Crystal & System & Theory & Hirshfeld atomic charge of S [e] & net charge on each dimethylamido ligand from Hirshfeld population analysis [e] \\
\hline
gaseous S(NMe2)2 & name: bis(dimethylamido)sulfur & ωB97X-D3(BJ) & 0.07 & -0.03 \\